Computed values

We ran r2SCAN on an O atom (bonded to 1 In and 2 Ga; 2.80 Å from the defect) at an O vacancy (charge 0; the missing O was bonded to 2 In and 1 Ga; nearest metals Ga at 1.5 Å, In at 1.8 Å, In at 2.3 Å, Ga at 3.4 Å and Ga at 3.4 Å) in amorphous In-Ga oxide (In:Ga = 1:2) (remark: not checked against measurements; a learned potential made the glass; with the core hole its sign may differ) and found that its initial-state contribution to the O 1s binding energy shift from the average over O atoms in the defect-free film is 0.41 eV and its O 1s binding energy shift without final-state effects, relative to the same atom in the absence of the defect is 0.06 eV.